Simulation summary

zirconium titanium arsenide (ZrTiAs) in Pnma by DFT-r2SCAN -> nearest-neighbour bond length d(Ti–As) 2.59 Å, nearest-neighbour bond length d(Zr–As) 2.78 Å
bismuth iridium oxide (Bi₇Ir₃O₁₈) in Cm by DFT-r2SCAN -> nearest-neighbour bond length d(Ir–O) 1.85 Å, nearest-neighbour bond length d(Bi–O) 2.10 Å
MgTa₂(P₂O₇)₃ in P2₁/c by DFT-r2SCAN -> nearest-neighbour bond length d(P–O) 1.47 Å, nearest-neighbour bond length d(Ta–O) 1.95 Å, nearest-neighbour bond length d(Mg–O) 2.02 Å
tribarium tungstate in P-1 by DFT-r2SCAN -> nearest-neighbour bond length d(W–O) 1.88 Å, nearest-neighbour bond length d(Ba–O) 2.58 Å